Computed values

## hydroxylated monoclinic HfO2(-111), with 2.3 terminal OH and 2.3 bridging OH per nm², O atom (in C9H24HfN3O3; bonded to O and C, and to Hf of the surface) of the adsorbed product of the step O-Hf(NEtMe)3* + O3 → O-Hf(NEtMe)2(NMeCHMe-OOOH)* (earlier: Hf(NEtMe)4 binds at O-H and loses NEtMe as HNEtMe), coverage 0.76 per nm²
r2SCAN+rVV10 results
remark: the product may have lower forms
bond length d(O-O): 1.48 Å
O–C bond length: 1.49 Å
O–Hf(surf) bond length: 2.55 Å
perpendicular height above the outermost heavy atom of the adsorbate-free substrate: 0.7 Å

## hydroxyl-terminated wurtzite ZnO(0001) with bridging OH at a surface density of 5.6 nm⁻², O atom (in C2H5O3Zn; bonded to O and C) of the adsorbed product of the step O-ZnEt* + O3 → O-Zn(CH2CH2-OOOH)* (earlier: ZnEt2 binds at O-H and loses Et as C2H6), coverage 0.92 per nm²
r2SCAN+rVV10 results
remark: the slab has an unscreened polarization field; the product may have lower forms
bond length d(O-O): 1.42 Å
O–C bond length: 1.46 Å
perpendicular height above the outermost heavy atom of the adsorbate-free substrate: 1.4 Å

## cubic indium(III) oxide, Hf–O complex (Hf$_{In}$–O$_{i}$), charge +1, C1 symmetry
RPBE at r2SCAN's lattice results
bond length r(O–O) in the defect center: 1.490 Å

## alpha-aluminum oxide, interstitial O (O$_{i}$), charge +1, C1 symmetry
PBEsol at r2SCAN's lattice results
bond length r(O–O) in the defect center: 1.370 Å

## (0001) face of low quartz (α-SiO$_{2}$), terminated by geminal silanols at 9.7 per nm², O atom (bonded to O and Si of the surface) of reacted atomic O (turned into HO2 (with OH from the slab, on Si)), coverage 0.70 per nm²
r2SCAN+rVV10 results
remark: other products may be lower
O–O bond distance to the substrate surface: 1.46 Å
O–Si(surf) bond length: 1.65 Å
perpendicular height above the outermost heavy atom of the adsorbate-free substrate: 0.4 Å

## clean (111) surface of rhodium, O atom (in O2; bonded to O, and to Rh of the surface) of reacted O3 (split into O (on Rh) and O2 (on Rh)), coverage 1.01 per nm²
r2SCAN+rVV10 results
remark: other products may be lower
bond length d(O-O): 1.41 Å
O–Rh(surf) bond length: 1.96 Å
perpendicular height above the outermost heavy atom of the adsorbate-free substrate: 1.9 Å

## (111) surface of TiN with a full oxygen overlayer where the next nitrogen layer would lie and hydrogen on every third oxygen atom, O atom (in HO2; bonded to O, and to Ti of the surface) of reacted O2 (turned into HO2 (with H from the slab, on Ti)), coverage 1.08 per nm²
r2SCAN+rVV10 results
remark: an idealized termination; other products may be lower
bond length d(O-O): 1.47 Å
O–Ti(surf) bond length: 1.87 Å
perpendicular height above the outermost heavy atom of the adsorbate-free substrate: 2.4 Å

## Ru(0001) surface with a 1/4 ML p(2×2) oxygen adlayer in hcp hollow sites, O atom (bonded to O, and to 2 Ru of the surface) of intact adsorbed O2, coverage 0.99 per nm²
r2SCAN+rVV10 results
remark: at best metastable, as a reacted form is lower
bond length d(O-O): 1.44 Å
distance from O to the nearest surface Ru atom: 2.09 Å
d$_{max}$(O–Ru_surf): 2.10 Å
perpendicular height above the outermost heavy atom of the adsorbate-free substrate: 0.5 Å

## clean (110)-oriented RuAl surface, O atom (bonded to O, and to Ru of the surface; one of 2 alike) of intact adsorbed O2, coverage 1.00 per nm²
r2SCAN+rVV10 results
remark: at best metastable, as a reacted form is lower
bond length d(O-O): 1.38 Å
O–Ru(surf) bond length: 1.93 Å
perpendicular height above the outermost heavy atom of the adsorbate-free substrate: 1.9 Å